DFT results

1. huntite-type GdCr$_3$B$_4$O$_{12}$: PBE+U formation energy -2.83 eV/atom
2. As1 Ge2 Sb1 Te5 (No. 156): rev-vdW-DF2 formation energy -0.08 eV/atom
3. As2 O1 Sr4 (No. 139): DFT (PBE) formation energy -1.60 eV/atom
4. Ga1 Sn2 V1 (No. 160): DFT-LDA formation energy 0.26 eV/atom
5. Ge3 N8 Si3 (No. 166): SevenNet-0 (machine-learned potential) formation energy -0.50 eV/atom
6. Ag2 Mg1 S4 Sn1 (No. 82): PET-OMAD-S (machine-learned potential) formation energy -0.55 eV/atom
7. Ba1 C1 Pd2 Te1 (No. 99): PET-MAD-S 1.6 (machine-learned potential) formation energy -0.15 eV/atom
8. Au1 Cd4 Cu1 Sn4 (No. 5): MACE-MPA-0 (machine-learned potential) formation energy 0.00 eV/atom